- GaAs (F-43m), N on As's site at the As core of the 30° Shockley partial, Burgers vector 1/6⟨112⟩, line along ⟨110⟩, glide plane (111), core structure: glide set, with its core atoms paired along the line, one defect per 16.0 Å of line: r2SCAN d_NN(N), bulk, q = 0 2.07 angstrom, Löwdin charge of N in the bulk, charge state 0 -0.71 e, bulk defect relaxation volume (q = 0) -29.3 Å^3
- SiC (F-43m, no. 216), interstitial N at the core of the 90° Shockley partial dislocation with Si core atoms, Burgers vector 1/6⟨112⟩, line along ⟨110⟩, glide plane (111), core structure: glide set, with the double-period reconstruction, one defect per 12.3 Å of line: r2SCAN d_NN(N), bulk, q = +1 1.32 angstrom, Löwdin charge of N in the bulk, charge state +1 -0.62 e, Hirshfeld μ(N), bulk site, charge state +1 0.11 μ_B